r²SCAN+rVV10 predicts that the reaction N-H* + Hf(NMe2)4 → N-Hf(NMe2)3* + HNMe2 (Hf(NMe2)4 = tetrakis(dimethylamido)hafnium) on TiN(111), with a full layer of NH in the places of the next N (0.93 nm² cell) (remark: crowded by its periodic images) has a H–N separation at the saddle point for the bond that forms of 1.27 Å, a Hf–N separation at the saddle point for the bond that forms of 2.40 Å, a d_TS(N–H) of the bond cleaved in the reaction of 1.28 Å, a d_TS(Hf–N) of the bond cleaved in the reaction of 2.21 Å, a lower bound for the imaginary normal-mode frequency of the first-order saddle point of 719 cm-1 and a ZPE(TS) − ZPE(separated reactants) of 0.00 eV.
r²SCAN+rVV10 gives the reaction N-AlEt2* + NH3 + NH3 → N-AlEt(NH2)* + C2H6 + NH3 (co-reactant's ligand exchange; following N-H* + AlEt3 → N-AlEt2* + C2H6; the grafted Al is bonded to one N and one NH2 of the surface) on AlN(101̄0) surface terminated by one NH₂ per top-layer Al and one H per top-layer N (0.93 nm² supercell) a R(H-N) in the transition-state geometry, new bond of 1.05 Å, a R(H-C) in the transition-state geometry, new bond of 1.60 Å, a R(Al-N) in the transition-state geometry, new bond of 1.89 Å, a TS bond length of the shorter of the two N–H bonds that are cleaved of 1.18 Å, a transition-state interatomic distance of the N–H bond broken in the reaction, larger of two values of 1.83 Å and a TS bond length of the Al–C bond that is cleaved of 2.33 Å.
r²SCAN+rVV10 predicts that the reaction O-H* + W(NtBu)2(NMe2)2 → O-W(NtBu)2(NMe2)* + HNMe2 (first ligand exchange) on α-cristobalite SiO₂(101) terminated by 4.9 non-geminal single silanol groups per nm² (1.63 nm² supercell) has a R(H-N) in the transition-state geometry, new bond of 1.35 Å, a R(W-O) in the transition-state geometry, new bond of 3.53 Å, a TS bond length of the O–H bond that is cleaved of 1.14 Å, a TS bond length of the W–N bond that is cleaved of 2.05 Å and a lower bound on the size of the imaginary frequency along the reaction coordinate at the TS of 127 cm-1.
r²SCAN+rVV10 predicts that the reaction Si-H* + Hf(NMe2)4 → Si-Hf(NMe2)3* + HNMe2 (Hf(NMe2)4 = tetrakis(dimethylamido)hafnium) on 2×1 reconstruction of the Si₀.₅Ge₀.₅ (100) surface terminated with one hydrogen per dimerized atom (surface cell area 1.22 nm²) (remark: one random arrangement of the alloy) has a H–N separation at the saddle point for the bond that forms of 1.32 Å, a Hf–Si separation at the saddle point for the bond that forms of 4.43 Å, a d_TS(Si–H) of the bond cleaved in the reaction of 1.82 Å and a lower bound for the imaginary normal-mode frequency of the first-order saddle point of 911 cm-1.
r²SCAN+rVV10 predicts that the reaction C6H6N* + H* → aniline at a full inhibitor layer of aniline (bound by aniline + OH* → C6H6N* + H2O; 2.3 per nm²) on hydroxylated m-ZrO₂(1̄11) with 4.5 bridging OH/nm² (surface cell area 1.33 nm²) has a H–N separation at the saddle point for the bond that forms of 1.38 Å, a d_TS(O–H) of the bond cleaved in the reaction of 1.18 Å, a d_TS(N–Zr) of the bond cleaved in the reaction of 2.35 Å, a lower bound for the imaginary normal-mode frequency of the first-order saddle point of 870 cm-1 and a ΔZPE‡ of -0.11 eV.
r²SCAN+rVV10 predicts that the reaction O-H* + SiH3(NiPr2) → O-SiH3* + HNiPr2 (first ligand exchange) on Si(100)-2×1 surface with one OH and one H per dimer and all OH groups aligned on one side of the row (cell area 1.18 nm²) has a saddle-point distance R(H···N) of the bond formed in the reaction of 1.06 Å, a saddle-point distance R(Si···O) of the bond formed in the reaction of 2.39 Å, a TS bond length of the scissile O-H bond of 1.60 Å and a TS bond length of the scissile Si-N bond of 1.86 Å.
r²SCAN+rVV10 gives the reaction O-H* + Ru(EtCp)(NC4H4) → O-Ru(EtCp)* + pyrrole (Ru(EtCp)(NC4H4) = (ethylcyclopentadienyl)(pyrrolyl)ruthenium) on Cu native-oxide surrogate, Cu₂O(100) with 5.6 bridging OH per square nanometer (surface cell area 1.43 nm²) a H–N separation at the saddle point for the bond that forms of 1.22 Å, a Ru–O separation at the saddle point for the bond that forms of 2.21 Å, a d_TS(O–H) of the bond cleaved in the reaction of 1.31 Å, a d_TS(Ru–N) of the bond cleaved in the reaction of 2.85 Å, a Ru-C interatomic distance at the TS geometry (min. of 4 bonds broken in the reaction) of 2.22 Å and a longest ruthenium–carbon distance in the transition state among the 4 such bonds broken in the reaction of 2.73 Å.
r²SCAN+rVV10 predicts that the reaction O-H* + Hf(NEtMe)4 → O-Hf(NEtMe)3* + HNEtMe (first ligand exchange) on hydroxylated wurtzite ZnO(0001), with 5.6 bridging OH per nm² (1.08 nm² cell) (remark: crowded by its periodic images; other bonds change too; the polar slab has an unscreened field) has a R(H-N) in the transition-state geometry, new bond of 1.40 Å, a R(Hf-O) in the transition-state geometry, new bond of 2.09 Å, a TS bond length of the O–H bond that is cleaved of 1.15 Å, a TS bond length of the Hf–N bond that is cleaved of 2.31 Å and a lower bound on the size of the imaginary frequency along the reaction coordinate at the TS of 884 cm-1.
r²SCAN+rVV10 gives the reaction N-Hf(NH2)(NMe2)2* + NH3 → N-Hf(NH2)2(NMe2)* + HNMe2 (co-reactant's ligand exchange; following N-H* + Hf(NMe2)4 → N-Hf(NMe2)3* + HNMe2 and then N-Hf(NMe2)3* + NH3 → N-Hf(NH2)(NMe2)2* + HNMe2; the grafted Hf is bonded to one NH and one NH2 of the surface) on β-Si3N4(0001) with 6.0 NH2 and 6.0 NH per nm² (1.50 nm² cell) a R(H-N) in the transition-state geometry, new bond of 1.29 Å, a R(Hf-N) in the transition-state geometry, new bond of 2.30 Å, a TS bond length of the N–H bond that is cleaved of 1.32 Å, a TS bond length of the Hf–N bond that is cleaved of 2.24 Å and a lower bound on the size of the imaginary frequency along the reaction coordinate at the TS of 1189 cm-1.
r²SCAN+rVV10 gives the reaction AsH3 → AsH2* + H* (with the H going to the surface's N or O, opening one of the surface's Si-N bonds) on amorphous Si₂N₂O surface model with NH₂, OH and NH groups at respective areal densities of 1.7, 3.4 and 3.4 nm⁻² (surface cell area 1.18 nm²) (remark: one patch of a glass that a learned potential made; the slab has a lower form) a H–N separation at the saddle point for the bond that forms of 1.03 Å, an As–Si separation at the saddle point for the bond that forms of 3.09 Å, a d_TS(As–H) of the bond cleaved in the reaction of 2.80 Å, a d_TS(N–Si) of the bond cleaved in the reaction of 1.92 Å, a lower bound for the imaginary normal-mode frequency of the first-order saddle point of 85 cm-1 and a ZPE(TS) − ZPE(separated reactants) of 0.14 eV.
r²SCAN+rVV10 gives the reaction O-H* + Hf(NEtMe)4 → O-Hf(NEtMe)3* + HNEtMe (first ligand exchange) on hydroxylated α-Al2O3(0001), with 15.3 bridging OH per nm² (1.37 nm² cell) a R(H-N) in the transition-state geometry, new bond of 1.20 Å, a R(Hf-O) in the transition-state geometry, new bond of 2.17 Å, a TS bond length of the O–H bond that is cleaved of 1.31 Å, a TS bond length of the Hf–N bond that is cleaved of 2.26 Å and a lower bound on the size of the imaginary frequency along the reaction coordinate at the TS of 221 cm-1.
r²SCAN+rVV10 gives the reaction O-Hf(NMe2)3* + H2O → O-Hf(NMe2)2(OH)* + HNMe2 (co-reactant's ligand exchange; following O-H* + Hf(NMe2)4 → O-Hf(NMe2)3* + HNMe2; the grafted Hf is bonded to one O and two OH of the surface) on hydroxylated hexagonal La₂O₃(0001) (10.0 OH nm⁻²) (1.20 nm² supercell) (remark: the saddle covers only a later part of the step) a R(H-N) in the transition-state geometry, new bond of 1.02 Å, a R(Hf-O) in the transition-state geometry, new bond of 2.72 Å, a TS bond length of the O–H bond that is cleaved of 2.06 Å, a TS bond length of the Hf–N bond that is cleaved of 2.59 Å and a lower bound on the size of the imaginary frequency along the reaction coordinate at the TS of 40 cm-1.
r²SCAN+rVV10 predicts that the reaction C6H6N* + H2 → aniline + H* at a full inhibitor layer of aniline (bound by aniline + OH* → C6H6N* + H2O; 3.6 per nm²) on (0001) surface of wurtzite CoO bearing 5.7 bridging OH groups per square nanometre, representing cobalt native oxide (surface cell area 1.40 nm²) (remark: the reference surface relaxed to a lower form; the surface rearranged as it relaxed) has a H–N separation at the saddle point for the bond that forms of 1.42 Å, a H–Co separation at the saddle point for the bond that forms of 1.68 Å, an interatomic H–H distance at the TS for a bond that breaks of 0.96 Å, a shorter of the two scissile nitrogen–cobalt bond distances at the transition state of 1.99 Å, a longer of the two scissile N–Co bond lengths in the TS geometry of 3.19 Å and a lower bound for the imaginary normal-mode frequency of the first-order saddle point of 762 cm-1.
r²SCAN+rVV10 predicts that the reaction O-H* + O-W(NtBu)2(NMe2)* → (O)2W(NtBu)2* + HNMe2 (later ligand exchange; following O-H* + W(NtBu)2(NMe2)2 → O-W(NtBu)2(NMe2)* + HNMe2; the grafted W is bonded to one O and one OH of the surface) on a-InGaZnO₄ with 6.9 OH/nm² (1.16 nm² supercell) (remark: one patch of a glass that a learned potential made) has a R(H-N) in the transition-state geometry, new bond of 1.28 Å, a TS bond length of the O–H bond that is cleaved of 1.23 Å, a TS bond length of the W–N bond that is cleaved of 2.13 Å and a lower bound on the size of the imaginary frequency along the reaction coordinate at the TS of 1198 cm-1.
r²SCAN+rVV10 gives the reaction Ge-H* + Hf(NMe2)4 → Ge-Hf(NMe2)3* + HNMe2 (ligand exchange on a hydrogen-ended surface) on Ge(100)-(2×1), with one H on each dimer atom (1.28 nm² cell) a R(H-N) in the transition-state geometry, new bond of 1.46 Å, a R(Hf-Ge) in the transition-state geometry, new bond of 4.40 Å, a TS bond length of the Ge–H bond that is cleaved of 1.74 Å, a TS bond length of the Hf–N bond that is cleaved of 2.13 Å and a lower bound on the size of the imaginary frequency along the reaction coordinate at the TS of 734 cm-1.
r²SCAN+rVV10 gives the reaction C6H6N* + H2O → aniline + OH* at a full inhibitor layer of aniline (bound by aniline → C6H6N* + ½ H2; 5.4 per nm²) on bare Cu(111) surface (surface cell area 1.48 nm²) (remark: the reference surface relaxed to a lower form) a H–N separation at the saddle point for the bond that forms of 1.31 Å, a d_TS(O–H) of the bond cleaved in the reaction of 1.18 Å, a shorter of the two scissile nitrogen–copper bond distances at the transition state of 2.01 Å, a longer of the two scissile N–Cu bond lengths in the TS geometry of 3.13 Å, a lower bound for the imaginary normal-mode frequency of the first-order saddle point of 899 cm-1 and a ZPE(TS) − ZPE(separated reactants) of 0.00 eV.
r²SCAN+rVV10 gives the reaction S-H* + SiMe3(NMe2) → S-SiMe3* + HNMe2 (first ligand exchange) on zinc-blende ZnS(110), with one H2S for each top Zn, a third of them split into SH and H (1.22 nm² cell) (remark: the reference surface relaxed to a lower form; the saddle covers only a later part of the step) a R(H-N) in the transition-state geometry, new bond of 1.03 Å, a R(Si-S) in the transition-state geometry, new bond of 2.61 Å, a TS bond length of the S–H bond that is cleaved of 2.22 Å, a TS bond length of the Si–N bond that is cleaved of 2.27 Å and a lower bound on the size of the imaginary frequency along the reaction coordinate at the TS of 101 cm-1.
r²SCAN+rVV10 predicts that the reaction C3H10NSi* + H2 → C3H11NSi + H* at a full inhibitor layer of hexamethyldisilazane (bound by SiMe3(NHSiMe3) → SiC3H10N* + SiC3H9*; 1.3 per nm²) on bare Mo(110) surface (surface cell area 1.54 nm²) has a H–N separation at the saddle point for the bond that forms of 1.36 Å, an interatomic H–H distance at the TS for a bond that breaks of 2.12 Å, a shorter of the two scissile nitrogen–molybdenum bond distances at the transition state of 2.22 Å, a longer of the two scissile N–Mo bond lengths in the TS geometry of 2.56 Å, a lower bound for the imaginary normal-mode frequency of the first-order saddle point of 1367 cm-1 and a ZPE(TS) − ZPE(separated reactants) of 0.04 eV.
r²SCAN+rVV10 gives the reaction O-H* + Ta(NMe2)5 → O-Ta(NMe2)4* + HNMe2 (first ligand exchange) on hydroxylated m-HfO₂(1̄11) with 2.3 terminal and 2.3 bridging OH groups per nm² (1.31 nm² supercell) a R(H-N) in the transition-state geometry, new bond of 1.52 Å, a R(Ta-O) in the transition-state geometry, new bond of 2.20 Å, a TS bond length of the O–H bond that is cleaved of 1.09 Å, a TS bond length of the Ta–N bond that is cleaved of 2.27 Å and a lower bound on the size of the imaginary frequency along the reaction coordinate at the TS of 189 cm-1.
r²SCAN+rVV10 gives the reaction O-H* + Mo(NtBu)2(NMe2)2 → O-Mo(NtBu)(NHtBu)(NMe2)2* (Mo(NtBu)2(NMe2)2 = bis(tert-butylimido)bis(dimethylamido)molybdenum) on a-TiO₂ (4.1 OH/nm²) (surface cell area 1.46 nm²) (remark: one patch of a glass that a learned potential made) a H–N separation at the saddle point for the bond that forms of 1.35 Å, a Mo–O separation at the saddle point for the bond that forms of 2.24 Å, a d_TS(O–H) of the bond cleaved in the reaction of 1.16 Å and a lower bound for the imaginary normal-mode frequency of the first-order saddle point of 964 cm-1.
r²SCAN+rVV10 gives the reaction CH3* → CH2* + H* (decomposition of an adsorbed fragment; the group's H moves to a surface N atom that is three or more bonds from its site, and its C atom bonds to a surface Ga atom that is two bonds from its site) at two bonded surface atoms (Ga-CH3 and N-H) on GaN (101̄0) surface, otherwise clean (1.32 nm² supercell) a R(H-N) in the transition-state geometry, new bond of 1.39 Å, a R(C-Ga) in the transition-state geometry, new bond of 2.29 Å, a TS bond length of the C–H bond that is cleaved of 1.52 Å and a lower bound on the size of the imaginary frequency along the reaction coordinate at the TS of 1721 cm-1.
r²SCAN+rVV10 predicts that the reaction O-H* + Sn(iPr)(NMe2)3 → O-Sn(iPr)(NMe2)2* + HNMe2 (first ligand exchange) on hydroxylated (111) surface of bixbyite-type In₂O₃, bearing 3.4 bridging OH groups per square nanometre (1.78 nm² supercell) has a R(H-N) in the transition-state geometry, new bond of 1.26 Å, a R(Sn-O) in the transition-state geometry, new bond of 2.23 Å, a TS bond length of the O–H bond that is cleaved of 1.22 Å, a TS bond length of the Sn–N bond that is cleaved of 2.16 Å and a lower bound on the size of the imaginary frequency along the reaction coordinate at the TS of 478 cm-1.
r²SCAN+rVV10 predicts that the reaction O-H* + O-Hf(NMe2)3* → (O)2Hf(NMe2)2* + HNMe2 (later ligand exchange; following O-H* + Hf(NMe2)4 → O-Hf(NMe2)3* + HNMe2; the grafted Hf is bonded to one O and one OH of the surface) on a-Ta₂O₅ with 4.7 OH/nm² (1.27 nm² supercell) (remark: one patch of a glass that a learned potential made) has a R(H-N) in the transition-state geometry, new bond of 1.48 Å, a R(Hf-O) in the transition-state geometry, new bond of 2.16 Å, a TS bond length of the O–H bond that is cleaved of 1.13 Å, a TS bond length of the Hf–N bond that is cleaved of 2.11 Å and a lower bound on the size of the imaginary frequency along the reaction coordinate at the TS of 480 cm-1.